DFT results

Calculations on Ti₂(PO₄)₂(SeO₄) (Cc, monoclinic) with DFT-r2SCAN yield a volume of 13.8 Å³/atom.

Calculations on Y₃RuZn (Fmmm, orthorhombic) with DFT-r2SCAN (remark: metallic, and in good metals electrons carry most of the heat) yield a bulk modulus divided by modulus of rigidity of 3.79, a longitudinal wave velocity of 3.74 km s⁻¹, a transverse acoustic velocity of 1.65 km s⁻¹, an average sound speed v_avg of 1.87 km s⁻¹, a Debye temperature θD of 193 K and a κL,min of 0.47 W/(m K).

With r²SCAN+U, we obtain for Ac₂MnFeO₆ (Cmmm, orthorhombic) a hole effective mass along b of 0.36 mₑ, an effective mass of holes in the c direction of 0.93 mₑ and a hole mass along the a-axis of 25 mₑ.

Calculations on MgV₃Ru₄ (P4/mmm, tetragonal) with DFT-r2SCAN yield a formation energy from the elements of -0.35 eV/atom.

Calculations on Cu3Au-type LiAu₃ with DFT-r2SCAN yield a N(EF) of 0.29 per eV per atom.

Calculations on SrCa₂Ti₂O₇ (P4₂/mnm, tetragonal) with DFT-HSE06 yield a theoretical energy band gap of 3.57 eV.

With DFT-r2SCAN, we obtain for LiAcMn₂H₈ (R3̄, rhombohedral) a net spin moment of 0.00 μB per atom.

Calculations on LiTl₃Mn₂Br₉ (P3̄m1, trigonal) with r²SCAN+U+rVV10 yield a N(EF) of 0.12 per eV per atom.